Simulation summary

Calculations on Ag$_3$InSb$_2$S$_6$ [No. 146] with r2SCAN+rVV10 yield a shear elastic modulus of 9 GPa and a modulus of elasticity of 26 GPa.

With r2SCAN+rVV10, we obtain for the (010) surface of Ca3Mg5F16 [P21/c] (remark: perhaps lowered by a distortion) a surface formation energy of 0.75 J m⁻².

Calculations on interstitial Cu in Mg5Sc10Zr2Te21Se3 [P3m1] with r2SCAN+rVV10 (remark: in a cell of 41 atoms) yield a lattice volume expansion due to a single copper interstitial of -2.5 Å^3.

With HSE06 hybrid DFT, we obtain for FeSi$_{14}$H$_{12}$ [No. 143] a calculated band gap of 2.06 eV.